DFT results

When α-YSF (space group P4/nmm) is calculated with HSE, the computed minimum direct band gap is 2.28 eV. We ran r²SCAN on monoclinic SrNaBO₃ (space group P2₁/c, no. 14) and found that its modulus of elasticity in shear is 40 GPa and its Young modulus is 104 GPa. We ran HSE on tetragonal magnesium beryllium selenide MgBeSe₂ (space group I4̄2d, no. 122) and found that its computed minimum direct band gap is 3.62 eV. We ran r²SCAN on Ta4NbRe3 (space group Pmmm) and found that its ΔHf is -0.40 eV per atom. When trigonal Sc₂TeO₆ (space group P321, no. 150) is calculated with G₀W₀@r2SCAN, the bandgap calculated with G0W0 is 5.80 eV. When triclinic platinum tin ruthenium sulfide Pt₇Sn₈RuS₈ (space group P1, no. 1) is calculated with r²SCAN, the volume is 19.5 Å³/atom. We ran DFT-LDA on the (211) surface of Ni3CdN (space group Pm-3m) (no spin) and found that its surface energy per unit area is 2.00 J m⁻². We ran HSE on monoclinic thallium zinc chloride Tl₂ZnCl₈ (space group C2/m, no. 12) and found that its computed VBM–CBM gap is 2.99 eV.